Simulation summary

1. a-InGaO (In:Ga = 1:5), Ga atom (bonded to 4 O; 1.56 Å from the defect) at an O vacancy (charge +2; the missing O was bonded to 3 Ga; nearest metals Ga at 1.6 Å, Ga at 2.0 Å, Ga at 2.1 Å, In at 2.9 Å and Ga at 3.6 Å): LAK on r²SCAN geometries (remark: such values missed their lab check; a learned potential made the glass) quadrupole coupling C_Q of ⁷¹Ga -12.4 MHz
2. a-Ga2O3, Ga atom (bonded to 5 O at 1.85 to 2.10 Å) (the higher in coupling of 2 such), defect-free, quenched sample 7: r²SCAN with semicore states (remark: such values missed their lab check; a learned potential made the glass) quadrupole coupling C_Q of ⁷¹Ga -6.3 MHz
3. a-GaZnO (Ga:Zn = 2:1), Ga atom (bonded to 5 O; 2.60 Å from the defect) at interstitial H (charge +1; as a hydroxyl; nearest metals Ga at 2.3 Å, Ga at 2.4 Å, Ga at 2.6 Å, Ga at 3.3 Å and Ga at 3.3 Å): DFT (r2SCAN) (remark: such values missed their lab check; a learned potential made the glass) quadrupole coupling C_Q of ⁷¹Ga 18.4 MHz, field-gradient asymmetry η 0.88
4. a-In–Ga–Zn–O with cation ratio In:Ga:Zn = 1:4:1, Ga atom (bonded to 5 O; 3.86 Å from the defect) at an O vacancy holding one H (charge -1; as H on metal; the missing O was bonded to 1 In, 2 Ga and 1 Zn; nearest metals Zn at 2.1 Å, In at 2.2 Å, Ga at 2.2 Å, Ga at 2.8 Å and Zn at 3.1 Å): DFT (r2SCAN) (remark: such values missed their lab check; a learned potential made the glass; it may ionize in a larger cell; metals trap two of the electrons, and in HSE06 such forms are almost never as stable as charge +1) quadrupole coupling C_Q of ⁷¹Ga -21.3 MHz, field-gradient asymmetry η 0.66
5. a-GaZnO (Ga:Zn = 5:1), Ga atom (bonded to 4 O and 1 H; to 5 O without the defect; 2.13 Å from the defect) at an O vacancy holding two H (charge 0; as two H on metals; the missing O was bonded to 3 Ga; nearest metals Ga at 1.8 Å, Ga at 2.1 Å, Ga at 2.2 Å, Ga at 3.1 Å and Zn at 3.4 Å): HSE06 on r²SCAN geometries (remark: such values missed their lab check; a learned potential made the glass) quadrupole coupling C_Q of ⁷¹Ga 31.6 MHz
6. a-InGaO (In:Ga = 1:2), Ga atom (bonded to 4 O at 1.84 to 1.89 Å) (the lower in coupling of 2 such), defect-free, quenched sample 4: r²SCAN with semicore states (remark: such values missed their lab check; a learned potential made the glass) quadrupole coupling C_Q of ⁷¹Ga -9.1 MHz